First-principles data

1T-zirconium(IV) sulfide, mobile holes (h⁺) by HSE06+SOC → thermopower at 600 K for a doping level of 1e+18 cm⁻³ 639 μV/K, thermopower at 600 K for a doping level of 1e+19 cm⁻³ 441 μV/K, thermopower at 600 K for a doping level of 1e+20 cm⁻³ 244 μV/K, thermopower at 600 K for a doping level of 1e+21 cm⁻³ 88 μV/K